Computed values

We ran DFT-PBEsol on ordered W$_{0.25}$Mo$_{0.75}$N in C2/m (under uniaxial strain of +3% in the [010] direction) and found that its density of states within about 0.2 eV of the Fermi energy is 0.452 states/eV per atom, its E$_{strained}$ − E$_{unstrained}$ is 13.64 meV atom⁻¹ and its uniaxial stress (tension positive) is 14.61 GPa.
We ran DFT-PBE on Cu2AsBr in P3m1 (uniaxial strain ∥ [11-20]: -1.5%) and found that its density of states within about 0.2 eV of the Fermi energy is 0.376 states/eV per atom, its average Fermi velocity is 4.820 10⁵ m/s, its E$_{strained}$ − E$_{unstrained}$ is 0.266 meV atom⁻¹ and its uniaxial stress (tension positive) is -0.285 GPa.